First-principles data

According to DFT (LDA), Ir substituting for Al (11-fold site) in Pt2Al3 (space group P-3m1) (1 in 27) (remark: doubtful: it includes the strain energy of another functional's geometry) has a substitution energy of 2.74 eV.

According to DFT-HSE06, Nb_Ta (next to 12 Co, 1 Ta and 3 W) in trigonal intermetallic Ta3WCo8 (space group No. 156) (1 in every 9 substituted) has a substitution energy of 0.27 eV.

At the DFT-PBEsol level, Re_Si (site 1 of 2) in α-trisilicon tetranitride (1 in every 12 substituted) shows a substitution energy of 5.79 eV.

According to DFT-HSE06, As_Si (3-fold site) in monoclinic hafnium nickel silicide Hf2Ni2Si3 (space group No. 11) (1 in every 12 substituted) has a substitution energy of 0.74 eV.